AM05 predicts that Pb4S2SeTe in R-3m (remark: doubtful) has an average electron effective mass of 0.14 m_0.